Computed values

Crystal & Symmetry & Case & Theory & Remark & Result \\
\hline
LuOH & No. 70 & at 9 GPa & DFT (LDA) & - & calculated band gap 1.81 eV \\
germanium difluoride & No. 19 & -0.5% biaxial strain parallel to (100) & HSE06@PBE & - & calculated band gap 5.17 eV \\
chalcopyrite zinc silicon arsenide & - & -3% biaxial strain parallel to (100) & DFT-PBEsol & doubtful & mean in-plane normal stress in the tension-positive convention -4.064 GPa \\
Co$_2$PtPd & No. 65 & uniaxial strain ∥ [001]: +1% & DFT-PBE & - & density of states N(E) averaged over approximately E$_F$ ± 0.2 eV 1.229 states/eV per atom; average Fermi velocity 3.047 10⁵ m/s; spin polarisation of the electronic states near the Fermi level -70.49 %; largest atomic spin magnetic moment 1.911 μB; uniaxial stress σ (positive in tension) 2.856 GPa \\